Formula, System, Functional, Remark, Arrhenius activation energy of the surface reaction starting from the adsorbed state at 250 °C [eV], log10(A / s⁻¹) for the reaction from the adsorbed state at 250 °C, "Common logarithm of the forward reaction rate coefficient (per second, from the adsorbed state) at 250 °C", Common logarithm of the rate coefficient for the reverse process (per second) at 250 °C, Decadic logarithm of the reaction probability per incident molecule at 250 °C
amorphous SiO2 with 4.1 OH/nm², "reaction [C4H11O2Si]* + Mo(CO)6 → [C4H11O2Si]Mo(CO)5* + CO at a full inhibitor layer of butyltrihydroxysilane (bound by Si(nBu)(OH)3 + H* → SiC4H11O2* + H2O; 2.8 per nm²), less one molecule per cell,, 10 Pa gas pressure, 1.45 nm² cell", transition-state theory on r2SCAN+rVV10, not checked against measurements; one patch of a glass that a learned potential made; the slab has a lower form; with estimated vibrations, 1.33, 12.6, -0.2, 8.3, -10.0